Computed values

VASP (LDA) gives Al knocked out of AlAs at −0.3% strain a barrier to recombination of 0.556 eV and a pair relaxation volume of -6.61 Å³. PBEsol with the dimer method gives In displaced from its lattice site in InAs at −2.3% strain a barrier to recombination of 0.536 eV. PBEsol with the dimer method predicts that Cd displaced from its lattice site in AlAs at −2.5% strain has a barrier to recombination of 0.416 eV. VASP (LDA) predicts that Hg displaced from its lattice site in GaSb at +1% strain has a barrier to recombination of 0.106 eV and a pair relaxation volume of -9.23 Å³. VASP (LDA) gives Zn knocked out of GaAs a barrier to recombination of 0.217 eV and a pair relaxation volume of -5.75 Å³.